Calculations on Sc4Co2RuSn (R-3m) with r2SCAN yield a d_NN(Sc–Ru) of 2.64 Å, a d_NN(Sc–Co) of 2.74 Å and a d_NN(Sc–Sn) of 2.93 Å.

With r2SCAN+rVV10, we obtain for Rb2Cu2NpTe4 (C2/m) a d_NN(Cu–Te) of 2.62 Å, a d_NN(Np–Te) of 3.04 Å and a d_NN(Rb–Te) of 3.59 Å.

Calculations on Ca3Ni2Cu2P4 (P-3m1) with r2SCAN yield a d_NN(Ni–P) of 2.17 Å, a d_NN(Cu–P) of 2.24 Å and a d_NN(Ca–P) of 2.89 Å.

With r2SCAN, we obtain for NaPtPaSe3 (Cmcm) a d_NN(Pt–Se) of 2.52 Å, a d_NN(Pa–Se) of 2.85 Å and a d_NN(Na–Se) of 3.10 Å.

Calculations on Cr2Ni9Cu (P4/mmm) with r2SCAN yield a d_NN(Ni–Cu) of 2.48 Å, a minimum Ni–Ni interatomic distance of 2.48 Å and a d_NN(Cr–Ni) of 2.49 Å.

With r2SCAN+rVV10, we obtain for CsIrP (P4/nmm) a d_NN(Ir–P) of 2.35 Å and a d_NN(Cs–P) of 3.49 Å.

With r2SCAN+rVV10, we obtain for La4InTe3 (I4/mmm) a d_NN(La–In) of 3.23 Å and a d_NN(La–Te) of 3.24 Å.

Calculations on YTi2Ir2 (I4/mmm) with r2SCAN yield a d_NN(Ti–Ir) of 2.54 Å and a d_NN(Y–Ir) of 3.26 Å.

Calculations on SrTiF6 (Fm-3m) with r2SCAN yield a d_NN(Ti–F) of 1.87 Å and a d_NN(Sr–F) of 2.41 Å.

With r2SCAN, we obtain for Ca2YGa6 (P6/mmm) a minimum Ga–Ga interatomic distance of 2.42 Å, a d_NN(Y–Ga) of 3.24 Å and a d_NN(Ca–Ga) of 3.26 Å.

Calculations on Ba3TiNb4O15 (Pc) with r2SCAN yield a d_NN(Ti–O) of 1.78 Å, a d_NN(Nb–O) of 1.84 Å and a d_NN(Ba–O) of 2.73 Å.

With r2SCAN, we obtain for YAu11In (C2/m) a minimum Au–Au interatomic distance of 2.74 Å, a d_NN(Au–In) of 2.78 Å and a d_NN(Y–Au) of 3.23 Å.

Calculations on Ag2BeBr4 (I-42m) with r2SCAN+rVV10 yield a d_NN(Be–Br) of 2.19 Å and a d_NN(Ag–Br) of 2.67 Å.

With r2SCAN, we obtain for In8GaSn5 (I-4) a d_NN(In–Ga) of 2.96 Å and a d_NN(In–Sn) of 3.04 Å.

Calculations on Mn5Fe5C4 (P1) with r2SCAN yield a d_NN(Fe–C) of 1.98 Å and a d_NN(Mn–C) of 2.00 Å.

Calculations on AlS (C2/m) with r2SCAN+rVV10 yield a d_NN(Al–S) of 2.29 Å.

Calculations on TaPd5Ag2 (I4/mmm) with r2SCAN yield a minimum Pd–Pd interatomic distance of 2.73 Å, a d_NN(Ta–Pd) of 2.73 Å and a minimum Ag–Ag interatomic distance of 2.83 Å.

With r2SCAN, we obtain for ZnO (Pnma) a d_NN(Zn–O) of 1.94 Å.

With r2SCAN, we obtain for Sc3Pd4 (R-3) a d_NN(Sc–Pd) of 2.74 Å and a minimum Pd–Pd interatomic distance of 2.77 Å.

Calculations on Y3Pt9GaB2 (P-3m1) with r2SCAN yield a d_NN(Pt–B) of 2.09 Å, a d_NN(Pt–Ga) of 2.53 Å and a d_NN(Y–Pt) of 2.84 Å.

With r2SCAN+U, we obtain for AlCrSnO6 (P42nm) a d_NN(Cr–O) of 1.86 Å, a d_NN(Al–O) of 1.89 Å and a d_NN(Sn–O) of 2.02 Å.

Calculations on LaPd2PtGe (I4mm) with r2SCAN yield a d_NN(Pt–Ge) of 2.43 Å, a d_NN(Pd–Ge) of 2.47 Å and a d_NN(La–Pt) of 3.06 Å.

With r2SCAN, we obtain for Ba2EuPoO6 (C2/m) a d_NN(Po–O) of 2.11 Å, a d_NN(Eu–O) of 2.27 Å and a d_NN(Ba–O) of 2.67 Å.

With r2SCAN+rVV10, we obtain for AuPuBr4 (C2/c) a d_NN(Au–Br) of 2.41 Å and a d_NN(Pu–Br) of 2.87 Å.